When monoclinic ScBiO<sub>3</sub> (Cc) ((100)-plane biaxial strain: -1.5%) is calculated with DFT (PBEsol), the lattice parameter along the a axis is 9.891 Å, the lattice parameter b is 5.695 Å, the c-axis lattice parameter is 9.858 Å, the mass density is 7.594 g/cc, the mean NN distance is 2.096 Å and the shortest Bi nearest-neighbour distance is 2.184 Å. When trigonal Ba<sub>3</sub>Mg<sub>2</sub>Cu<sub>2</sub>P<sub>4</sub> (P-3m1) is calculated with DFT (PBEsol), the lattice parameter along the a axis is 4.228 Å, the c-axis lattice parameter is 16.55 Å, the mass density is 4.611 g/cc and the mean NN distance is 2.705 Å. We ran r2SCAN meta-GGA on trigonal RhPtNiAl<sub>3</sub> (P3m1) ((0001)-plane biaxial strain: -1.5%) and found that its lattice parameter along the a axis is 4.140 Å, its c-axis lattice parameter is 5.244 Å, its mass density is 9.337 g/cc, its mean NN distance is 2.532 Å, its shortest Rh nearest-neighbour distance is 2.529 Å and its largest Rh–ligand distance in the first coordination shell is 2.972 Å. When trigonal CdHgZn<sub>6</sub>S<sub>8</sub> (P3m1) is calculated with r2SCAN meta-GGA, the lattice parameter along the a axis is 3.879 Å, the c-axis lattice parameter is 25.76 Å, the mass density is 4.758 g/cc and the mean NN distance is 2.364 Å. We ran HSE06 hybrid DFT on tetragonal FrCs<sub>4</sub>HBr<sub>4</sub> (I4/m) and found that its lattice parameter along the a axis is 11.44 Å, its c-axis lattice parameter is 7.260 Å, its mass density is 3.756 g/cc, its mean NN distance is 3.508 Å, its shortest Cs nearest-neighbour distance is 3.411 Å and its largest Cs–ligand distance in the first coordination shell is 3.784 Å. When unstrained Mg2SiO4 (orthorhombic, Pnma) is measured, the density is 3.21 g/cm³ (298 K). We ran r2SCAN meta-GGA on Mg2SiO4 (P-3m1) (+1% biaxial strain in the (0001) plane) and found that its lattice parameter along the a axis is 5.984 Å, its c-axis lattice parameter is 4.757 Å, its mass density is 3.167 g/cc, its mean NN distance is 1.772 Å, its shortest Si nearest-neighbour distance is 1.616 Å and its largest Si–ligand distance in the first coordination shell is 1.658 Å. We ran r2SCAN meta-GGA on trigonal In<sub>3</sub>AlN<sub>3</sub>P (P3m1) and found that its lattice parameter along the a axis is 3.558 Å, its c-axis lattice parameter is 11.94 Å, its mass density is 5.636 g/cc and its mean NN distance is 2.118 Å. We ran r2SCAN meta-GGA on monoclinic MgPbCdSnTe<sub>4</sub> (P2/m) and found that its lattice parameter along the a axis is 7.657 Å, its lattice parameter b is 4.419 Å, its c-axis lattice parameter is 7.667 Å, its mass density is 6.610 g/cc, its mean NN distance is 3.082 Å and its conventional unit cell angle β is 109.6 degrees.